Calculated properties

Q: What does DFT (r2SCAN) give for the (112̄0) surface of Mo₂Ru₃Ni intermetallic (P3m1) (slab thickness = 4.1 Å)?
A: The surface energy is 2.8 J/m2.

Task: estimate the DFT (PBEsol) result for the (010) surface of BaAgBiSe₃ (barium silver bismuth selenide) (P2₁/m) (slab thickness = 6.4 Å).
Answer: surface energy 0.6 J/m2

Task: estimate the DFT (PBEsol) result for the (100) surface of Co₅Pd₂ intermetallic (C2/m) (slab thickness = 8.4 Å).
Answer: calculated band gap E_g 0.0 eV

Task: estimate the HSE06+D3(BJ) result for Te replacing Se in TiNbSe (titanium niobium selenide) (P4/nmm) (1/8 substitution).
Answer: density of states within about 0.4 eV of the Fermi energy 0.468 states/eV per atom

Task: estimate the BEEF-vdW result for NbCr3C4 (Pm-3m).
Answer: calculated band gap E_g 0.0 eV

Task: estimate the HSE12s result for the (010) surface of Sc₆GeS₅ (C2/m) (slab thickness = 5.5 Å).
Answer: work function φ 2.6 eV

Q: What does rigid-ion Morse (force field) give for SnSiO4 (F-43m)?
A: The mixing enthalpy with respect to Fd3̄m SiO₂ and Fd3̄m SnO₂ is 13.65 meV atom⁻¹.

Task: estimate the DFT (PBEsol) result for a (101̄0) slab of YbAuSb (ytterbium gold antimonide) (ca. 8 Å thick, outermost gold exchanged for copper).
Answer: mean NN distance 2.696 angstrom, distance between the outermost atomic planes 6.760 angstrom and nearest-neighbour separation between a substitutional atom and the host film 2.490 angstrom

Task: estimate the rev-vdW-DF2 result for AlB₄P₃Sb₂ (R3m).
Answer: photon energy at which the absorption coefficient reaches 10 μm⁻¹ 2.628 eV, reflectivity R(λ = 589 nm) 34.11 %, refractive index at 589 nm 3.806, k (589 nm) 0.085, refractive index at 193 nm 1.709 and k (193 nm) 2.978

Q: What does DFT (r2SCAN) give for Pd₇Ag₅ intermetallic (Pmm2)?
A: The length of lattice vector a is 2.815 angstrom, the b-axis length is 8.410 angstrom and the unit cell dimension c is 8.007 angstrom.

Q: What does DFT (r2SCAN) give for Ca₂LaInSeS₃ (Pm)?
A: The average distance from Se to its 6 nearest neighbors is 3.016 angstrom and the average distance from S to its 6 nearest neighbors is 2.966 angstrom.

Q: What does optB86b-vdW give for the (100) surface of HfRhNiZn intermetallic (I4̄m2) (slab thickness = 10.1 Å)?
A: The work function φ is 4.5 eV.